PdFePt5 (#8) was studied in r2SCAN meta-GGA (remark: doubtful: it includes the strain energy of another functional's geometry), where its PdPt6–PdFe6 mixing energy (C2/m endmembers as reference) equals -126.8 meV/atom.